DFT results

Calculations on a neutral S vacancy defect in Ca8As2S5 in No. 12 (at the S-rich extreme) with r2SCAN yield a formation enthalpy of 5.28 eV.
With r2SCAN, we obtain for a neutral O vacancy defect in double perovskite Sr2CoNbO6 in No. 225 (at the O-rich extreme) a formation enthalpy of 4.69 eV.
With HSE06, we obtain for a neutral O vacancy in InAs2O6 in Cc (O-rich) a formation enthalpy of 1.45 eV.
With r2SCAN, we obtain for a neutral O vacancy defect in Al5O6(AsO4) in No. 1 (at the O-rich extreme) a formation enthalpy of 2.57 eV.
Calculations on a neutral O vacancy defect in Ra4HfZr2TaO12 in No. 123 (at the O-rich extreme) with r2SCAN yield a formation enthalpy of 7.09 eV.
Calculations on a neutral S vacancy defect in BiSbS3 in No. 62 (at the S-rich extreme) with r2SCAN+rVV10 yield a formation enthalpy of 1.78 eV.
With r2SCAN, we obtain for a neutral O vacancy defect in Ru7IrO16 in No. 71 (at the O-rich extreme) a formation enthalpy of 3.95 eV.
With r2SCAN+rVV10, we obtain for a neutral N vacancy defect in Pr3AlN in No. 221 (at the N-rich extreme) a formation enthalpy of 3.99 eV.
With r2SCAN, we obtain for a neutral Si vacancy defect in Si41C39 in No. 8 (at the Si-rich extreme) a formation enthalpy of 1.09 eV.
Calculations on a neutral O vacancy defect in double perovskite Ca2CoTaO6 (at the O-rich extreme) with r2SCAN yield a formation enthalpy of 4.81 eV.
Calculations on a neutral Te vacancy defect in Sr2CuAsTe in No. 194 (at the Te-rich extreme) with r2SCAN+rVV10 yield a formation enthalpy of 4.20 eV.
With r2SCAN, we obtain for a neutral N vacancy defect in MgTiN2 in No. 26 (at the N-rich extreme) a formation enthalpy of 3.21 eV.
Calculations on a neutral S vacancy defect in LiCa3AlAs2S2 in No. 10 (at the S-rich extreme) with r2SCAN+rVV10 yield a formation enthalpy of 5.42 eV.
With PBEsol, we obtain for a neutral Zr vacancy in Zr7AgGa2 in P4/mmm (Zr-rich) a formation enthalpy of 1.81 eV.
Calculations on a neutral O vacancy defect in Pb5Ir3O14 in No. 166 (at the O-rich extreme) with r2SCAN yield a formation enthalpy of -0.07 eV.
Calculations on a neutral Mn vacancy in D023 MnPd3 in I4/mmm (Mn-rich) with r2SCAN yield a formation enthalpy of 2.73 eV.
Calculations on a neutral O vacancy in Rb2Ta2MoTeO12 in C2 (O-rich) with HSE06 yield a formation enthalpy of 2.36 eV.
Calculations on a neutral Fe vacancy in FeRh3 in Pm-3m (Fe-rich) with r2SCAN yield a formation enthalpy of 2.38 eV.
Calculations on a neutral Ni vacancy defect in TiNi2Pt in No. 123 (at the Ni-rich extreme) with r2SCAN yield a formation enthalpy of 1.82 eV.
With r2SCAN+rVV10, we obtain for a neutral Mg vacancy defect in Bi2MgTe4 in No. 12 (at the Mg-rich extreme) a formation enthalpy of 2.68 eV.
Calculations on a neutral S vacancy defect in MgMo3S4 in No. 2 (at the S-rich extreme) with r2SCAN+rVV10 yield a formation enthalpy of 3.71 eV.
With r2SCAN, we obtain for a neutral Ag vacancy in Zr5AgHg2 in I4/mmm (Ag-rich) a formation enthalpy of 1.45 eV.
With r2SCAN, we obtain for a neutral Fe vacancy in CeFeGe2 in P21/m (Fe-rich) a formation enthalpy of 0.43 eV.
Calculations on a neutral S vacancy defect in CaMo3S4 in No. 2 (at the S-rich extreme) with r2SCAN yield a formation enthalpy of 3.70 eV.
Calculations on a neutral O vacancy defect in Li2NiHfO4 in No. 91 (at the O-rich extreme) with r2SCAN+U yield a formation enthalpy of 6.18 eV.
With r2SCAN, we obtain for a neutral O vacancy defect in Zr2O(AsO4)2 in No. 12 (at the O-rich extreme) a formation enthalpy of 2.32 eV.
With r2SCAN+U, we obtain for a neutral O vacancy defect in manganese aluminum oxide spinel (at the O-rich extreme) a formation enthalpy of 6.59 eV.
Calculations on a neutral N vacancy in Th3AsN3 in R-3 (N-rich) with r2SCAN yield a formation enthalpy of 2.65 eV.
Calculations on a neutral Se vacancy defect in Ca4LaAsSe4 in No. 87 (at the Se-rich extreme) with r2SCAN+rVV10 yield a formation enthalpy of 5.23 eV.
Calculations on a neutral Sb vacancy defect in OsPt3Sb3As3Te2 in No. 4 (at the Sb-rich extreme) with r2SCAN+rVV10 yield a formation enthalpy of 3.73 eV.
Calculations on a neutral Al vacancy defect in Nd23Al6Zr5N24 in No. 164 (at the Al-rich extreme) with r2SCAN yield a formation enthalpy of 0.63 eV.
With r2SCAN, we obtain for a neutral N vacancy defect in Ti6C2N in No. 136 (at the N-rich extreme) a formation enthalpy of 5.08 eV.